{"compound": "FePd7", "space_group": "I4/mmm", "method": "DFT (r2SCAN)", "largest site-resolved magnetic moment [Bohr magnetons]": 3.59, "saturation magnetic polarisation Js [T]": 0.57, "absolute DOS spin polarization at EF [%]": 59, "lowest energy among non-FM spin configurations, referenced to FM [meV per magnetic atom]": 46}
{"compound": "VCr3", "space_group": "Fm-3m", "method": "OFR2", "formation energy [eV atom⁻¹]": -0.03}
{"compound": "Sb4SiSe8", "space_group": "F-43m", "method": "derived from diffusion Monte Carlo on cohesion (with LDA's fixed nodes) and from the RPA on formation and cohesion (on r2SCAN's orbitals)", "RPA underestimation of the cohesive energy [eV atom⁻¹]": 0.08}
{"compound": "CdInSbTe", "space_group": "Pmn21", "method": "r2SCAN+rVV10", "bulk modulus B0 [GPa]": 44}
{"compound": "La5Sb4S", "space_group": "I4/m", "method": "DFT (r2SCAN)", "formation energy [eV atom⁻¹]": -1.69}
{"compound": "YTcI", "space_group": "R-3m", "method": "DFT (r2SCAN)", "modulus of rigidity [GPa]": 14, "Young's modulus [GPa]": 37}
{"compound": "Zn4MgS5", "space_group": "P3m1, trigonal", "method": "G0W0@HSE06", "minimum direct energy gap Eg from HSE06-based G₀W₀ [eV]": 4.17, "smallest vertical gap relative to the band gap Eg, both from HSE06-based G₀W₀ [eV]": 0.00}
{"compound": "LaBi2O4Cl", "space_group": "P4/mmm", "method": "derived from G0W0@HSE06", "one-shot GW bandgap correction ΔEg on top of HSE06 [eV]": 0.65}